DFT results

Calculations on MnCs₃F₇ (P4/mbm, tetragonal) with HSE06 with independent particles, at long wavelengths yield a long-wave birefringence by independent particles on HSE06's bands of 0.005 and a long-wave refractive index by independent particles on HSE06's bands of 1.54.
With r2SCAN+rVV10, we obtain for InLa₃Se₆ (Cmc2₁, orthorhombic) a magnetic moment of 0.00 μB per atom.
Calculations on K₂TiAs₂O₈ (P3̄, trigonal) with HSE yield a calculated least direct gap of 4.97 eV, a density of 3.18 g/cm³ and an energy above competing phases of 17 meV/atom.
Calculations on the Mo₃Ti₃B₄ (010) surface (Amm2, orthorhombic) with r²SCAN yield a surface energy of 3.35 J/m².
With r2SCAN+rVV10 with independent particles and HSE06's gap, we obtain for Sn₂Zn₂As₃P (C2, monoclinic) (gap: HSE06, wavelength: 589, thickness: 500) a spread of the onset of absorption between polarisations of 0.07 eV, an absorption coefficient at 589 nm of 9.06 per μm, a limiting solar efficiency of a film 500 nm thick of 28.3 % and an electronic permittivity by independent particles of 11.67.
Calculations on the GaV₅C₂ (012) surface (Immm, orthorhombic) with r²SCAN yield a surface energy of 2.72 J/m².
Calculations on ZrMgN₂ (I4₁/amd, tetragonal) with a model fitted to full electron-phonon transport (PBEsol, on bands fitted to HSE06's, with spin-orbit coupling) yield a best power factor with holes, as a mean over directions, by a model fitted to full matrix elements of 19 μW/(cm K²).
With r2SCAN+D3, we obtain for VZrCl₆ (P3̄1c, trigonal) a magnetic moment of 0.00 μB per atom.
With r2SCAN+rVV10, we obtain for the Sn₂CdAs₂ (011̄5) surface (R3̄m, rhombohedral) a surface energy of 0.57 J/m².
With strained cells' stresses (r2SCAN+rVV10), we obtain for Cu2MgGeSe4 (I-42m) a longitudinal modulus, as AMSET was given it of 99 GPa.
Calculations on Cd5OS4 (I-4m2) with r²SCAN yield a density of 5.07 g/cm³, an energy above competing phases of 48 meV/atom and a cohesive energy of 2.85 eV/atom.
With r²SCAN, we obtain for the InPd₂Te (112̄0) surface (P6̄m2, hexagonal) a work function of 4.72 eV.